At the r2SCAN-D4//ωB97X-D3(BJ) level, the entrance-channel complex of the protolysis Ga(CH$_{3}$)$_{3}$(g) + HN(CH$_{3}$)$_{2}$(g) → Ga(N(CH$_{3}$)$_{2}$)(CH$_{3}$)$_{2}$(g) + CH$_{4}$(g) (total electron spin 0) (remark: not checked against measurements) shows an enthalpy at 298 K relative to the separated reactants of -90.8 kJ/mol.
At the ωB97M-V//ωB97X-D3(BJ) level, the reactant complex of the gas-phase abstraction Rh(EtCp)(chd) + H → Rh(cyclo[CH2CHCHCHCHCH])(EtCp) + H2 (doublet; chd: 1,3-cyclohexadiene) (remark: not checked against measurements) shows an enthalpy at 298 K relative to the separated reactants of -116.3 kJ/mol.
At the PW6B95-D3(BJ)//ωB97X-D3(BJ) level, the gas-phase adduct of RhCl3 with CH3SH preceding protonolysis to Rh(CH3S)Cl2 and HCl (in the singlet electronic state) (remark: not checked against measurements; a ground state's spin is unsure) shows an enthalpy at 298 K relative to the separated reactants of -143.6 kJ/mol.
At the PW6B95-D3(BJ)//ωB97X-D3(BJ) level, the product adduct in the gas-phase ligand-exchange reaction of GaH(C$_{2}$H$_{5}$)$_{2}$ with AlH$_{3}$ to give GaH$_{2}$(C$_{2}$H$_{5}$) and AlH$_{2}$(C$_{2}$H$_{5}$) (total electron spin 0) (remark: not checked against measurements) shows an enthalpy at 298 K relative to the separated reactants of -142.8 kJ/mol.
According to PW6B95-D3(BJ)//ωB97X-D3(BJ), the entrance-channel complex of the gas-phase Co(CH$_{2}$CHCH$_{2}$)(CO)$_{3}$ + Al(C$_{2}$H$_{5}$)$_{3}$ → Co(C$_{2}$H$_{5}$)(CO)$_{3}$ + Al(CH$_{2}$CHCH$_{2}$)(C$_{2}$H$_{5}$)$_{2}$ exchange reaction (total electron spin 0) (remark: not checked against measurements) has an enthalpy at 298 K relative to the separated reactants of -37.3 kJ/mol.
According to PBE0-D3(BJ)//ωB97X-D3(BJ), the complex between the products Rh(HCOO)F$_{5}$ and HF of the gas-phase RhF$_{6}$ + HCOOH protolysis (2S + 1 = 4) (remark: not checked against measurements) has an enthalpy at 298 K relative to the separated reactants of -93.2 kJ/mol.
At the PW6B95-D3(BJ)//ωB97X-D3(BJ) level, the reactant complex of the gas-phase oxidative addition Ir(C2H4)(acac) + SiH2Cl2 → IrH(SiHCl2)(C2H4)(acac) (singlet; acac: acetylacetonate) (remark: not checked against measurements) shows an enthalpy at 298 K relative to the separated reactants of -189.1 kJ/mol.
At the PBE0-D3(BJ)//ωB97X-D3(BJ) level, the product complex of the gas-phase ligand exchange Pt(MeCp)(CH3)3 + Al(C2H5)3 → Pt(C2H5)(MeCp)(CH3)2 + Al(C2H5)2(CH3) (singlet) (remark: not checked against measurements) shows an enthalpy at 298 K relative to the separated reactants of -34.3 kJ/mol.
According to PW6B95-D3(BJ)//ωB97X-D3(BJ), the reactant complex of the gas-phase protolysis RhCl(PF3)2 + CH3CH(CH3)OH → Rh(CH3CH(CH3)O)(PF3)2 + HCl (singlet) (remark: not checked against measurements) has an enthalpy at 298 K relative to the separated reactants of -116.1 kJ/mol.
At the ωB97M-V//ωB97X-D3(BJ) level, the reactant complex of the gas-phase protolysis MoO(NH2)2Cl2 + NH3 → MoO(NH2)3Cl + HCl (singlet) (remark: not checked against measurements) shows an enthalpy at 298 K relative to the separated reactants of -64.1 kJ/mol.
According to PW6B95-D3(BJ)//ωB97X-D3(BJ), the pre-reaction complex for the gas-phase abstraction reaction NiCl$_{2}$ + GeH$_{3}$ → NiCl + GeH$_{3}$Cl (S = 1/2) (remark: not checked against measurements) has an enthalpy at 298 K relative to the separated reactants of -156.2 kJ/mol.
At the PBE0-D3(BJ)//ωB97X-D3(BJ) level, an intermediate of the gas-phase ligand exchange MoHCp(CO)3 + AlCl3 → MoHCl(CO)3 + AlCpCl2 (in the singlet state, with the new bonds and those yet to be cleaved) (remark: not checked against measurements) shows an enthalpy at 298 K relative to the separated reactants of 9.2 kJ/mol.
At the PW6B95-D3(BJ)//ωB97X-D3(BJ) level, an intermediate in the gas-phase ligand metathesis BBr$_{3}$ + Al(CH$_{3}$)$_{2}$Cl → BBr$_{2}$Cl + Al(CH$_{3}$)$_{2}$Br (in the singlet state, with the new bonds and those yet to be cleaved) (remark: not checked against measurements) shows an enthalpy at 298 K relative to the separated reactants of -39.2 kJ/mol.
According to ωB97M-V//ωB97X-D3(BJ), the product adduct in the gas-phase ligand-exchange reaction of SnCl$_{2}$ with Ga(CH$_{3}$)$_{3}$ to give Sn(CH$_{3}$)Cl and Ga(CH$_{3}$)$_{2}$Cl (total electron spin 0) (remark: not checked against measurements) has an enthalpy at 298 K relative to the separated reactants of -107.9 kJ/mol.
At the PBE0-D3(BJ)//ωB97X-D3(BJ) level, the entrance-channel complex of the gas-phase Si(OCH$_{3}$)(OH)$_{3}$ + H$_{2}$O → Si(OH)$_{4}$ + CH$_{3}$OH protolysis (total electron spin 0) (remark: not checked against measurements) shows an enthalpy at 298 K relative to the separated reactants of -32.3 kJ/mol.
According to r2SCAN-D4//ωB97X-D3(BJ), the reactant complex of the gas-phase oxygen transfer TaHCp2 + N2O → TaH(O)Cp2 + N2 (triplet) (remark: not checked against measurements; strong spin-orbit coupling is left out) has an enthalpy at 298 K relative to the separated reactants of -55.0 kJ/mol.